DFT results

a V_O–N pair near the amorphous HfO2/1L WS2 heterointerface (1.1 Å into the amorphous HfO2 from interface 1) was studied in TASK (remark: one site in one model; shallow levels aren't counted), where its most stable charge state for E_F at the valence band maximum of monolayer WS2 equals 1 e and its lowest-energy charge state when the Fermi level is at the conduction band edge of the WS2 monolayer equals -1 e.